1. BaAg2BiP (P4/nmm, no. 129): r2SCAN+rVV10 CIE 1976 lightness 67, a* value -2, color parameter b* -9, chroma in the CIE L*a*b* colour space 9
2. BaS2 (C2/c): r2SCAN+rVV10 5p orbital population per Ba atom (occupied states) 6.0, occupied Ba 5p band center relative to the valence band maximum -12.09 eV, 3p orbital population per S atom (occupied states) 4.8, occupied S 3p band center relative to the valence band maximum -2.31 eV
3. Ca2CuAu4Al3 (P-4m2): DFT (r2SCAN) spectral width of the hyperbolic regime 0.00 eV, mean imaginary part of the interband dielectric function from 800 to 2500 nm 41
4. CuOsF6 (R-3, no. 148): DFT (r2SCAN) ΔHf -1.87 eV atom⁻¹
5. Zn2PtO4 (P4_322, no. 95): DFT (r2SCAN) electron effective mass 1.00 m0
6. alpha-Mg2V2O7: DFT (r2SCAN) electron effective mass along c 27 m0, me* along b 29 m0
7. ThNH (F-43m): DFT (r2SCAN) 6d orbital population per Th atom (occupied states) 2.0, occupied Th 6d band center relative to the valence band maximum -2.57 eV, 5f orbital population per Th atom (occupied states) 0.6, occupied Th 5f band center relative to the valence band maximum -1.11 eV, 2p orbital population per N atom (occupied states) 3.9, occupied N 2p band center relative to the valence band maximum -1.20 eV
8. Zr6FeZn5 (Immm, no. 71): DFT (r2SCAN) total magnetic moment per atom 0.03 Bohr magnetons per atom
9. Sr3GaN3 (P6_3/m, no. 176): DFT (r2SCAN) absolute value of eQV_zz/h at the gallium nucleus 79.0 MHz, highest-frequency Ga NQR line 39.5 MHz, EFG tensor eigenvalue Vzz for N 3.94 ×10²¹ V/m², N quadrupolar asymmetry parameter ηQ 0.76, absolute value of eQV_zz/h at the nitrogen nucleus 1.95 MHz, highest-frequency N NQR line 1.83 MHz
10. Sc2AuIn (P4/mmm, no. 123): DFT (r2SCAN) ΔHf -0.69 eV atom⁻¹
11. CaLa2S4 (Pnma, no. 62): r2SCAN+rVV10 electron effective mass 0.65 m0
12. Ba2SrNbO6 (P21/c): DFT (r2SCAN) worst-axis resistivity scaling figure of merit ρ0 × λ 163 ×10⁻¹⁶ Ω m², transport spin polarization -100 %
13. ZrPtSi2 (Cmcm): DFT (r2SCAN) mean Bader atomic volume of zirconium 14.5 Å³, mean Bader atomic volume of platinum 25.2 Å³, mean Bader atomic volume of silicon 13.0 Å³
14. Ti6Pd5Sn (Cmmm, no. 65): DFT (r2SCAN) magnitude of the Ti spin magnetic moment with spin-orbit coupling 0.71 μ_B
15. CsW(PO4)2 (C2/m, no. 12): r2SCAN+U ΔE_hull 0.0 meV per atom, volumetric mass density 4.33 g/cc
16. PuRuAsH2 (Cmcm, no. 63): DFT (r2SCAN) 6d orbital population per Pu atom (occupied states) 2.3, 5f orbital population per Pu atom (occupied states) 5.4, centre of gravity of the occupied Pu 5f states with respect to the Fermi energy -1.13 eV, 4d orbital population per Ru atom (occupied states) 7.3, centre of gravity of the occupied Ru 4d states with respect to the Fermi energy -2.88 eV, 4s orbital population per As atom (occupied states) 1.4